- cubic CsGeI3 (space group Pm-3m, #221): r²SCAN bulk modulus B 20 GPa
- BiSb3Te6, 2D sheet: HSE06 CBM depth below vacuum 4.1 eV
- Ge8SSe7 (space group Pm, #6), -1.5% biaxial strain in the (001) plane: LAK directional harmonic mean hole mass ⟨1/mh*⟩⁻¹ 0.336 m₀
- Zn3PSb (space group Pmm2): PBEsol density of states within about 0.2 eV of the Fermi energy 0.178 states/eV per atom
- Mg3ZnO4 (space group Pm-3m): GLLB-SC calculated direct band gap 5.279 eV
- RuCoNi2B4 (space group Pm): PBE density of states within about 0.2 eV of the Fermi energy 0.405 states/eV per atom
- Ge6SiC5 (space group Cm), at 8 GPa: r²SCAN a 11.60 angstrom, unit-cell edge length b 3.036 angstrom, lattice constant c 9.470 angstrom, D_calc 5.741 g cm⁻³, mean nearest-neighbour distance 1.881 angstrom, minimum first-shell coordination distance d_min of C 1.488 angstrom
- GeO4Te (space group Cmmm, #65), at 5 GPa: PBEsol a 6.704 angstrom, unit-cell edge length b 6.727 angstrom, lattice constant c 3.075 angstrom, D_calc 6.328 g cm⁻³, mean nearest-neighbour distance 1.946 angstrom, minimum first-shell coordination distance d_min of Ge 1.881 angstrom
- SnGe2 (space group P-6m2), +2% biaxial strain in the (0001) plane: PBE a 4.358 angstrom, lattice constant c 21.03 angstrom, D_calc 5.071 g cm⁻³, mean nearest-neighbour distance 2.591 angstrom, minimum first-shell coordination distance d_min of Ge 2.512 angstrom, longest center-to-vertex distance in the Ge coordination polyhedron 2.710 angstrom
- BaF3Na (space group Pm-3m, #221): PBEsol D_calc 4.846 g cm⁻³, mean nearest-neighbour distance 2.278 angstrom, a 4.207 angstrom, average nearest-neighbor distance at the 6-coordinate Na site 2.104 angstrom
- Cs4Ge2MnO7 (space group P-1, #2): PBE+U ΔEf -2.0 eV/atom
- In6S5Te, 2D sheet, +1.5% uniaxial strain along a shortest lattice vector: PBEsol (remark: doubtful) CBM depth below vacuum 4.5 eV
- Fe6GeZn (space group P2/m, #10): PBE ΔEf 0.1 eV/atom
- Li2TaNbO6 (space group Fm-3m): PBE D_calc 5.141 g cm⁻³, mean nearest-neighbour distance 2.141 angstrom, a 7.914 angstrom, average nearest-neighbor distance at the 12-coordinate Li site 2.798 angstrom
- Ga5P2As2Sb (space group Imm2): LDA ΔEf -0.3 eV/atom
- GeO4Ti (space group Pnc2, #30), on the lattice of SnGeO4: PBE calculated energy gap 2.0 eV
- SeTe5Zn6 (space group P-3m1, #164): PBE ΔEf -0.2 eV/atom
- Mo3S8W (space group Pmm2, #25), +5.4% shear strain between [100] and [010]: HSE06 calculated energy gap 1.3 eV
- Al2AsGa2P3 (space group Pm, #6), at 0.5 GPa: HSE06@PBE calculated direct band gap 2.134 eV
- Ge5N8Si (space group F-43m, #216), +1% biaxial strain in the (111) plane: PBE a 8.271 angstrom, D_calc 5.908 g cm⁻³, mean nearest-neighbour distance 1.909 angstrom, minimum first-shell coordination distance d_min of N 1.827 angstrom, longest center-to-vertex distance in the N coordination polyhedron 2.042 angstrom, out-of-plane strain normal to (111) -0.277 %
- AlCu4In3O8 (space group P2/m, #10), +1% uniaxial strain along [001], other dimensions held: r²SCAN mean nearest-neighbour distance 1.919 angstrom, minimum first-shell coordination distance d_min of Cu 1.852 angstrom, longest center-to-vertex distance in the Cu coordination polyhedron 1.862 angstrom
- Cu2S4SnZn (space group I-4, #82), +1.5% uniaxial strain along [001]: PBEsol average transverse strain -0.584 %
- Bi2GeTe4, 2D sheet, +2% uniaxial strain along a shortest lattice vector: HSE06 calculated energy gap 1.3 eV
- HfN3TiV (space group P-3m1, #164), P-3m1 order with 0% unlike pairs: r²SCAN density of states within about 0.4 eV of the Fermi energy 0.522 states/eV per atom, total energy with respect to the P3m1-ordered phase 7.911 meV/atom